Task: estimate the DFT-r2SCAN result for cubic BeSe (F4̄3m).
Answer: Bader charge of Be on the site beside 4 Se 1.61 e and Bader charge of Se on the site beside 4 Be -1.61 e

Task: estimate the DFT-r2SCAN result for Be diffusing by the vacancy mechanism in trigonal Al₃Ni₂ (P3̄m1) (occupying the Al lattice site, associated with a missing Al atom).
Answer: net atomic charge of Be from Bader analysis, lowest-energy state 1.46 e, μ(Be) in the lowest-energy state 0 Bohr magnetons, relaxation volume in the lowest-energy state -8.6 Å3, d_min(Be-Ni) in the lowest-energy configuration 2.32 Å and d_min(Be-Al) in the lowest-energy configuration 2.81 Å